Relaxed structures from a DFT study of the reaction B(C2H5)3(g) + H* → B(C2H5)2* + C2H6(g) (exchange with a surface group; the molecule's C atom bonds to the surface group's H atom, and the rest of the molecule stays on the surface) at a surface N atom on H-covered GaN(000-1)

They can include metastable forms and reference structures, such as a clean host or a free molecule. Learned potentials proposed many of the starting structures, and made any amorphous part.

A slab (BC6Ga48H42N51), relaxed in r2SCAN+rVV10 with the first 45 atoms held:
148
Lattice="11.0051 0 0 -5.5026 9.5307 0 0 0 30" pbc="T T F"
H 0.884 0.057 6
H 2.359 0.795 6
H 7.762 2.325 6
H 6.386 3.234 6
H 7.861 3.972 6
H 2.26 5.502 6
H 0.884 6.411 6
H 2.359 7.149 6
H -3.243 8.679 6
N 1.834 0 6.337
N 7.337 3.177 6.337
N 1.834 6.354 6.337
H 7.337 0 6.707
H -0.917 1.588 6.707
H 4.586 1.588 6.707
H 1.834 3.177 6.707
H -0.917 4.765 6.707
H 4.585 4.765 6.707
H -3.668 6.354 6.707
H -0.917 7.942 6.707
H 4.585 7.942 6.707
Ga 1.834 0 8.277
Ga 7.337 0 8.277
Ga -0.917 1.588 8.277
Ga 4.586 1.588 8.277
Ga 1.834 3.177 8.277
Ga 7.337 3.177 8.277
Ga -0.917 4.765 8.277
Ga 4.585 4.765 8.277
Ga -3.668 6.354 8.277
Ga 1.834 6.354 8.277
Ga -0.917 7.942 8.277
Ga 4.585 7.942 8.277
N 3.668 0 8.915
N 9.171 0 8.915
N 0.917 1.588 8.915
N 6.42 1.588 8.915
N -1.834 3.177 8.915
N 3.668 3.177 8.915
N 0.917 4.765 8.915
N 6.42 4.765 8.915
N -1.834 6.354 8.915
N 3.668 6.354 8.915
N -4.585 7.942 8.915
N 0.917 7.942 8.915
Ga 9.171 0 10.849
Ga 3.669 3.177 10.849
Ga -1.834 6.354 10.849
Ga 3.664 0 10.863
Ga 0.92 1.584 10.863
Ga 6.422 1.593 10.863
Ga 9.166 3.177 10.863
Ga 0.919 4.769 10.863
Ga 6.422 4.761 10.863
Ga 3.664 6.354 10.863
Ga -4.583 7.947 10.863
Ga 0.919 7.939 10.863
N 1.834 0 11.517
N 7.336 0 11.504
N -0.917 1.588 11.502
N 4.586 1.588 11.504
N 1.834 3.177 11.502
N 7.336 3.177 11.516
N -0.918 4.765 11.502
N 4.586 4.766 11.503
N -3.669 6.354 11.504
N 1.834 6.354 11.515
N -0.917 7.943 11.504
N 4.586 7.942 11.504
Ga 7.327 0.001 13.444
Ga -0.912 1.596 13.442
Ga 4.591 1.579 13.444
Ga 1.825 3.176 13.442
Ga -0.914 4.757 13.441
Ga 4.592 4.773 13.442
Ga 7.327 6.355 13.445
Ga 4.591 7.935 13.444
Ga -0.913 7.952 13.444
Ga 1.835 0 13.467
Ga 7.336 3.176 13.466
Ga 1.835 6.355 13.463
N 3.676 0 14.104
N 9.171 0 14.097
N 0.913 1.595 14.099
N 6.416 1.582 14.103
N -1.827 3.176 14.097
N 3.669 3.177 14.094
N 0.913 4.759 14.092
N 6.416 4.772 14.101
N -1.834 6.355 14.096
N 3.677 6.354 14.098
N 0.913 7.949 14.101
N 6.416 7.936 14.104
Ga 9.17 0.001 16.014
Ga 3.67 3.177 16.01
Ga 0.952 4.828 16.042
Ga -1.834 6.355 16.013
Ga 3.597 6.353 16.05
Ga 3.593 0.002 16.061
Ga 0.953 1.524 16.054
Ga 6.457 1.654 16.059
Ga 9.096 3.175 16.051
Ga 6.459 4.7 16.056
Ga 0.953 7.879 16.054
Ga -4.547 8.009 16.06
N -0.917 1.59 16.638
N 4.587 1.588 16.642
N 1.831 3.179 16.624
N -0.916 4.761 16.627
N 4.588 4.768 16.637
N -3.67 6.354 16.642
N -0.915 7.945 16.642
N 4.585 7.939 16.641
N 1.831 9.53 16.642
N 1.833 0.003 16.699
N 7.338 3.177 16.696
N 1.834 6.35 16.688
H 1.849 3.179 17.642
H -0.925 4.762 17.646
H 7.349 0.001 17.662
H 4.574 1.612 17.662
H 10.078 1.582 17.657
H 4.583 4.746 17.657
H -3.649 6.352 17.661
H -0.921 7.931 17.661
H 4.574 7.955 17.661
H 2.613 5.19 18.822
H 1.561 7.482 19.075
H -0.599 6.163 19.241
H 0.534 2.66 19.331
H 2.826 2.641 19.409
H -0.941 3.597 19.573
H 4.31 3.554 19.674
C 2.493 4.768 19.841
C 0.083 3.454 19.938
B 0.931 4.787 19.934
C 3.266 3.458 19.989
C 0.16 6.156 20.038
C 0.965 7.453 19.992
H 0.321 8.338 20.016
H 2.934 5.546 20.475
H 1.648 7.531 20.84
H 3.283 3.123 21.029
H -0.449 6.112 20.955
C 0.014 2.953 21.397
H -0.548 2.02 21.468
H 1.01 2.769 21.804
H -0.478 3.683 22.043

A slab (BC6Ga48H42N51), relaxed in r2SCAN+rVV10 with the first 45 atoms held:
148
Lattice="11.0051 0 0 -5.5026 9.5307 0 0 0 30" pbc="T T F"
H 0.884 0.057 6
H 2.359 0.795 6
H 7.762 2.325 6
H 6.386 3.234 6
H 7.861 3.972 6
H 2.26 5.502 6
H 0.884 6.411 6
H 2.359 7.149 6
H -3.243 8.679 6
N 1.834 0 6.337
N 7.337 3.177 6.337
N 1.834 6.354 6.337
H 7.337 0 6.707
H -0.917 1.588 6.707
H 4.586 1.588 6.707
H 1.834 3.177 6.707
H -0.917 4.765 6.707
H 4.585 4.765 6.707
H -3.668 6.354 6.707
H -0.917 7.942 6.707
H 4.585 7.942 6.707
Ga 1.834 0 8.277
Ga 7.337 0 8.277
Ga -0.917 1.588 8.277
Ga 4.586 1.588 8.277
Ga 1.834 3.177 8.277
Ga 7.337 3.177 8.277
Ga -0.917 4.765 8.277
Ga 4.585 4.765 8.277
Ga -3.668 6.354 8.277
Ga 1.834 6.354 8.277
Ga -0.917 7.942 8.277
Ga 4.585 7.942 8.277
N 3.668 0 8.915
N 9.171 0 8.915
N 0.917 1.588 8.915
N 6.42 1.588 8.915
N -1.834 3.177 8.915
N 3.668 3.177 8.915
N 0.917 4.765 8.915
N 6.42 4.765 8.915
N -1.834 6.354 8.915
N 3.668 6.354 8.915
N -4.585 7.942 8.915
N 0.917 7.942 8.915
Ga 9.171 0 10.849
Ga 3.669 3.177 10.849
Ga -1.834 6.354 10.849
Ga 3.664 0 10.863
Ga 0.919 1.584 10.863
Ga 6.422 1.593 10.863
Ga 9.166 3.177 10.863
Ga 0.919 4.77 10.863
Ga 6.422 4.761 10.863
Ga 3.664 6.354 10.863
Ga -4.583 7.946 10.863
Ga 0.92 7.938 10.863
N 1.834 0 11.516
N 7.336 0 11.504
N -0.917 1.589 11.503
N 4.586 1.588 11.503
N 1.834 3.177 11.503
N 7.337 3.177 11.517
N -0.917 4.765 11.503
N 4.586 4.766 11.503
N -3.668 6.354 11.503
N 1.834 6.354 11.516
N -0.917 7.942 11.503
N 4.586 7.942 11.503
Ga 7.326 0 13.444
Ga -0.913 1.597 13.443
Ga 4.591 1.58 13.443
Ga 1.825 3.178 13.443
Ga -0.913 4.757 13.443
Ga 4.591 4.774 13.444
Ga 7.328 6.354 13.443
Ga -0.911 7.95 13.443
Ga 4.59 7.934 13.443
Ga 1.834 0 13.465
Ga 7.337 3.177 13.466
Ga 1.834 6.355 13.465
N 3.676 -0.001 14.097
N 9.171 0 14.096
N 0.913 1.595 14.099
N 6.416 1.582 14.101
N -1.826 3.177 14.101
N 3.669 3.177 14.094
N 0.913 4.76 14.098
N 6.417 4.772 14.099
N -1.834 6.354 14.097
N 3.675 6.355 14.1
N 0.913 7.949 14.103
N 6.415 7.935 14.101
Ga 9.17 0 16.012
Ga 3.671 3.179 16.01
Ga -1.833 6.353 16.014
Ga -1.907 9.53 16.049
Ga 0.953 1.526 16.052
Ga 6.457 1.654 16.057
Ga 9.096 3.177 16.057
Ga 6.459 4.7 16.055
Ga 0.953 4.831 16.051
Ga 3.594 6.354 16.053
Ga 0.955 7.877 16.059
Ga -4.549 8.005 16.054
N 7.334 0 16.641
N -0.916 1.59 16.638
N 4.585 1.585 16.632
N 1.833 3.179 16.629
N -0.915 4.763 16.639
N 4.59 4.769 16.63
N 7.335 6.355 16.639
N -0.916 7.945 16.64
N 4.586 7.94 16.64
N 1.834 0 16.688
N 7.337 3.177 16.695
N 1.835 6.352 16.697
H 1.833 3.196 17.648
H 4.581 4.757 17.649
H 7.353 0.001 17.661
H 4.57 1.595 17.651
H 10.078 1.575 17.657
H -0.92 4.775 17.659
H -3.652 6.354 17.659
H -0.926 7.936 17.66
H 4.576 7.955 17.66
H 2.317 0.743 18.882
H 2.91 5.316 19.053
H 4.392 3.192 19.247
H 0.247 2.464 19.548
H 0.879 4.118 19.535
H 4.771 0.827 19.649
C 2.608 1.007 19.922
B 2.435 2.558 19.98
C 0.969 3.14 20.021
C 3.686 3.513 20.029
C 3.457 5.023 19.955
H 4.399 5.579 19.969
H -1.528 8.839 20.048
C 3.965 0.384 20.242
H 1.816 0.521 20.509
H 2.867 5.376 20.804
H 4.239 3.256 20.947
H 4.24 0.527 21.29
C 0.586 3.3 21.509
H -0.419 3.711 21.617
H 0.609 2.339 22.028
H 1.273 3.971 22.029

A slab (BC6Ga48H42N51), relaxed in r2SCAN+rVV10 with the first 45 atoms held:
148
Lattice="11.0051 0 0 -5.5026 9.5307 0 0 0 30" pbc="T T F"
H 0.884 0.057 6
H 2.359 0.795 6
H 7.762 2.325 6
H 6.386 3.234 6
H 7.861 3.972 6
H 2.26 5.502 6
H 0.884 6.411 6
H 2.359 7.149 6
H -3.243 8.679 6
N 1.834 0 6.337
N 7.337 3.177 6.337
N 1.834 6.354 6.337
H 7.337 0 6.707
H -0.917 1.588 6.707
H 4.586 1.588 6.707
H 1.834 3.177 6.707
H -0.917 4.765 6.707
H 4.585 4.765 6.707
H -3.668 6.354 6.707
H -0.917 7.942 6.707
H 4.585 7.942 6.707
Ga 1.834 0 8.277
Ga 7.337 0 8.277
Ga -0.917 1.588 8.277
Ga 4.586 1.588 8.277
Ga 1.834 3.177 8.277
Ga 7.337 3.177 8.277
Ga -0.917 4.765 8.277
Ga 4.585 4.765 8.277
Ga -3.668 6.354 8.277
Ga 1.834 6.354 8.277
Ga -0.917 7.942 8.277
Ga 4.585 7.942 8.277
N 3.668 0 8.915
N 9.171 0 8.915
N 0.917 1.588 8.915
N 6.42 1.588 8.915
N -1.834 3.177 8.915
N 3.668 3.177 8.915
N 0.917 4.765 8.915
N 6.42 4.765 8.915
N -1.834 6.354 8.915
N 3.668 6.354 8.915
N -4.585 7.942 8.915
N 0.917 7.942 8.915
Ga 9.171 0 10.849
Ga 3.668 3.177 10.849
Ga -1.835 6.354 10.849
Ga 3.663 0 10.863
Ga 0.919 1.584 10.863
Ga 6.422 1.593 10.863
Ga 9.166 3.176 10.863
Ga 0.919 4.769 10.863
Ga 6.422 4.761 10.863
Ga 3.664 6.354 10.863
Ga -4.583 7.947 10.863
Ga 0.92 7.938 10.863
N 1.834 0 11.518
N 7.337 0 11.504
N -0.917 1.588 11.504
N 4.586 1.588 11.503
N 1.834 3.176 11.502
N 7.337 3.177 11.517
N -0.918 4.765 11.502
N 4.586 4.766 11.503
N -3.669 6.354 11.503
N 1.834 6.354 11.516
N -0.917 7.943 11.502
N 4.585 7.942 11.504
Ga 7.327 0.001 13.444
Ga -0.912 1.597 13.444
Ga 4.591 1.579 13.443
Ga 1.824 3.175 13.443
Ga -0.914 4.756 13.442
Ga 4.592 4.774 13.442
Ga 7.325 6.354 13.443
Ga 4.59 7.934 13.444
Ga -0.913 7.952 13.442
Ga 1.834 0 13.468
Ga 7.337 3.177 13.467
Ga 1.834 6.354 13.464
N 3.677 0 14.103
N 9.171 0 14.097
N 0.913 1.595 14.102
N 6.416 1.581 14.102
N -1.826 3.176 14.102
N 3.669 3.177 14.091
N 0.912 4.758 14.095
N 6.416 4.772 14.101
N -1.835 6.356 14.091
N 3.676 6.354 14.101
N 0.913 7.949 14.1
N 6.415 7.935 14.103
Ga 9.17 0 16.013
Ga 3.671 3.178 16.006
Ga 0.952 4.827 16.047
Ga -1.837 6.358 16.005
Ga 3.593 0 16.059
Ga 0.955 1.523 16.058
Ga 6.457 1.653 16.058
Ga 9.095 3.176 16.057
Ga 6.458 4.7 16.056
Ga 3.595 6.35 16.054
Ga 0.953 7.877 16.052
Ga -4.549 8.008 16.059
N -0.916 1.59 16.642
N 4.586 1.588 16.641
N 1.835 3.178 16.626
N -0.92 4.768 16.629
N 4.589 4.766 16.635
N 7.335 6.354 16.639
N -0.915 7.944 16.64
N 4.584 7.939 16.642
N 1.831 9.529 16.64
N 1.834 0 16.697
N 7.337 3.176 16.696
N 1.832 6.349 16.689
H 1.862 3.182 17.644
H -0.938 4.798 17.648
H 7.349 0 17.66
H 4.577 1.609 17.66
H 10.079 1.57 17.662
H 4.573 4.743 17.654
H -3.647 6.354 17.658
H -0.922 7.925 17.66
H 4.576 7.958 17.662
H -0.038 3.422 18.904
H 1.629 7.453 18.904
H 1.92 1.892 19.34
H 3.286 3.858 19.441
H 3.254 5.627 19.372
H -0.423 6.077 19.56
C 0.452 3.429 19.891
B 1.296 4.766 19.932
C 2.868 4.756 19.911
C 1.235 7.43 19.923
H 0.463 1.249 20.058
C 1.16 2.089 20.1
H 0.58 8.294 20.073
C 0.504 6.109 20.152
H -0.395 3.522 20.583
H 2.078 7.543 20.61
H 1.658 2.049 21.072
H 0.134 6.055 21.19
C 3.353 4.807 21.377
H 4.443 4.808 21.434
H 2.997 3.947 21.947
H 2.994 5.706 21.882

A slab (BC4Ga48H36N51), relaxed in r2SCAN+rVV10 with the first 45 atoms held:
140
Lattice="11.0051 0 0 -5.5026 9.5307 0 0 0 30" pbc="T T F"
H 0.884 0.057 6
H 2.359 0.795 6
H 7.762 2.325 6
H 6.386 3.234 6
H 7.861 3.972 6
H 2.26 5.502 6
H 0.884 6.411 6
H 2.359 7.149 6
H -3.243 8.679 6
N 1.834 0 6.337
N 7.337 3.177 6.337
N 1.834 6.354 6.337
H 7.337 0 6.707
H -0.917 1.588 6.707
H 4.586 1.588 6.707
H 1.834 3.177 6.707
H -0.917 4.765 6.707
H 4.585 4.765 6.707
H -3.668 6.354 6.707
H -0.917 7.942 6.707
H 4.585 7.942 6.707
Ga 1.834 0 8.277
Ga 7.337 0 8.277
Ga -0.917 1.588 8.277
Ga 4.586 1.588 8.277
Ga 1.834 3.177 8.277
Ga 7.337 3.177 8.277
Ga -0.917 4.765 8.277
Ga 4.585 4.765 8.277
Ga -3.668 6.354 8.277
Ga 1.834 6.354 8.277
Ga -0.917 7.942 8.277
Ga 4.585 7.942 8.277
N 3.668 0 8.915
N 9.171 0 8.915
N 0.917 1.588 8.915
N 6.42 1.588 8.915
N -1.834 3.177 8.915
N 3.668 3.177 8.915
N 0.917 4.765 8.915
N 6.42 4.765 8.915
N -1.834 6.354 8.915
N 3.668 6.354 8.915
N -4.585 7.942 8.915
N 0.917 7.942 8.915
Ga 9.171 0.001 10.849
Ga 3.668 3.177 10.85
Ga -1.833 6.353 10.849
Ga 3.663 0.002 10.865
Ga 0.92 1.585 10.863
Ga 6.42 1.592 10.863
Ga 9.168 3.177 10.864
Ga 0.92 4.768 10.863
Ga 6.421 4.761 10.863
Ga 3.662 6.352 10.864
Ga -4.582 7.948 10.862
Ga 0.919 7.936 10.862
N 1.833 0.002 11.52
N -0.915 1.589 11.505
N 4.584 1.59 11.507
N 1.834 3.177 11.508
N 7.337 3.176 11.511
N -0.914 4.765 11.506
N 4.585 4.764 11.505
N -3.668 6.355 11.498
N 1.832 6.351 11.52
N -0.917 7.944 11.499
N 4.586 7.941 11.497
N 1.833 9.53 11.498
Ga -0.91 1.599 13.446
Ga 4.588 1.583 13.45
Ga 1.829 3.176 13.449
Ga -0.909 4.755 13.447
Ga 4.589 4.77 13.448
Ga 7.327 6.357 13.436
Ga 4.591 7.933 13.434
Ga -0.912 7.952 13.438
Ga 1.821 9.529 13.437
Ga 1.832 0.005 13.472
Ga 7.337 3.176 13.459
Ga 1.832 6.349 13.471
N 0.916 1.604 14.119
N 6.417 1.581 14.094
N -1.828 3.178 14.094
N 3.664 3.177 14.115
N 0.917 4.749 14.123
N 6.419 4.773 14.087
N -1.834 6.355 14.085
N 3.675 6.356 14.09
N 0.912 7.947 14.099
N 6.415 7.937 14.098
N -1.827 9.529 14.096
N 3.667 9.528 14.078
Ga 3.594 0.001 16.049
Ga 6.458 1.652 16.049
Ga 3.663 3.182 16.042
Ga 9.088 3.177 16.046
Ga 6.462 4.704 16.039
Ga -1.837 6.359 15.998
Ga 3.597 6.357 16.04
Ga 3.662 9.523 15.989
Ga 0.946 1.543 16.078
Ga 0.95 4.815 16.082
Ga 0.952 7.872 16.054
Ga -4.549 8.014 16.053
N 4.591 1.579 16.626
N 10.072 1.581 16.611
N -0.925 4.769 16.626
N 4.599 4.784 16.609
N -3.669 6.36 16.629
N -0.918 7.944 16.634
N 4.584 7.943 16.632
N 1.831 9.526 16.63
N 1.834 0.01 16.689
N 7.333 3.179 16.686
N 1.838 6.346 16.69
N 1.86 3.17 16.811
H 10.039 1.548 17.627
H 4.581 1.579 17.644
H -0.951 4.796 17.644
H 4.602 4.791 17.626
H -3.648 6.352 17.649
H 1.86 9.529 17.649
H -0.933 7.924 17.653
H 4.565 7.962 17.651
B 1.848 3.181 18.271
H -0.396 3.13 18.58
H 4.093 3.239 18.689
H 0.622 0.77 18.982
H 3.021 5.602 18.981
C 0.527 2.961 19.135
C 3.135 3.417 19.183
C 0.494 1.543 19.746
C 3.134 4.848 19.765
H 3.108 2.712 20.022
H 0.515 3.682 19.962
H -0.444 1.362 20.278
H 4.052 5.049 20.324
H 1.306 1.406 20.462
H 2.298 4.99 20.452
